First-principles data

Ag2Au2SnPbO4 [C2] by PBEsol+D3(BJ)+U → computed direct band gap 0.444 eV
Y4AgAl3 [Pmmm], on the lattice of Sc4AgAl3 by SOGGA → density of states within about 0.2 eV of the Fermi energy 0.607 states/eV per atom
NaCaIrH6 [F-43m] by r2SCAN → formation energy per atom -0.6 eV/atom
ScRbTe$_{2}$ [P$\bar{3}$m1, #164] by PET-OMAD-S (machine-learned potential) → G$_{Hill}$ 18.61 GPa, Hill-averaged Young's modulus 46.62 GPa, second-order elastic constant C$_{11}$ 53.47 GPa, second-order elastic constant C$_{12}$ 18.30 GPa, second-order elastic constant C$_{13}$ 18.77 GPa, second-order elastic constant C$_{33}$ 65.01 GPa
BeK$_{2}$Rb$_{2}$As$_{2}$ [R$\bar{3}$m, #166] by PBEsol → average electron effective mass 0.25 mₑ
ordered Zn$_{0.4}$Hg$_{0.6}$Te [I$\bar{4}$m2, #119] by evGW0@r2SCAN → computed direct band gap 0.765 eV
GaInPoSe$_{2}$ [Cc, #9] by LDA → volume per atom 30 A^3/atom
AlNO4 [P21] by PBEsol → volume per atom 11 A^3/atom
ordered Cs$_{1.5}$Rb$_{0.5}$NaAs [P3m1, #156] by B3PW91 → computed band-gap energy 1.2 eV
GaB2P3 [P3m1] by HSE06 → computed band-gap energy 0.7 eV
Mg3Cd2ZnTe6 [P3m1] by PBEsol → Debye temperature (elastic) 173.5 K
Nb3Ru4Al [Cmmm] by SevenNet-0 (machine-learned potential) (remark: doubtful: it relaxed to a cell whose proportions differ from the given one's by over 8%) → bulk modulus B 224 GPa
Fe2Co3Pd [P4mm], on the lattice of Fe2Co3Ni by HSE06 (remark: doubtful: the cell isn't fully relaxed) → density of states within about 0.2 eV of the Fermi energy 0.378 states/eV per atom, spin polarization near E$_{F}$ -39.28 %, max. atomic spin moment m$_{s}$ 3.240 μ_B
PInO$_{3}$ [Cmc2$_{1}$, #36] by r2SCAN → average electron effective mass 0.49 mₑ
Au$_{2}$MgCa [P4/mmm, #123] by LDA (remark: without LO-TO splitting) → highest Γ-point phonon frequency 255 cm⁻¹
SnAg$_{5}$ [C2, #5] by mBEEF → density of states within about 0.2 eV of the Fermi energy 0.278 states/eV per atom